Calculated properties

1. Co2GeSi (P21), (001) slab, 9.0-Å-thick slab: r²SCAN specific surface energy 2.01 J/m2
2. 2H-CuScO2 (P63/mmc), (11-20) surface, 8.1 Å film: PBE specific surface energy 0.99 J/m2